Computed values

We ran hybrid DFT (HSE06) on a defect pair of a Hf-for-Al substitution and a missing Al atom in corundum (aluminum oxide) (charge -1, spin 1/2, about C1 symmetry, nucleus: Al with 6 O at 1.84 to 1.99 Å, 1.99 Å from the atom with the most spin) and found that its ²⁷Al C_Q is 4.92 MHz, its quadrupolar asymmetry parameter η_Q is 0.59, its net spin within the atom's Voronoi cell is -0.006 electrons, its s-projected spin magnetization within the atom's PAW sphere is -0.001 electrons, its p-orbital spin population in the atom's PAW sphere is -0.003 electrons and its atomic d spin population ρ_d (PAW sphere) is -0.002 electrons.
When a defect pair of a Hf-for-Al substitution and a H interstitial in 2H-aluminum nitride (charge +1, spin 1/2, about Cs symmetry, nucleus: Al with 4 N at 1.88 to 1.90 Å, 3.63 Å from the atom with the most spin) is calculated with r2SCAN on HSE06 geometries (remark: this charge is never the stable one; the sign means little, as η is near 1), the ²⁷Al C_Q is 1.67 MHz.
When Al on Si's site next to Al on Si's site in HfSiO4 (space group I41/amd) (charge -1, spin 1/2, about Cs symmetry, nucleus: Al with 4 O at 1.70 to 1.81 Å, part of the defect, 1.81 Å from the atom with the most spin) is calculated with DD-PBE0 on HSE06 geometries (remark: this charge is never the stable one; the sign means little, as η is near 1), the ²⁷Al C_Q is 13.5 MHz.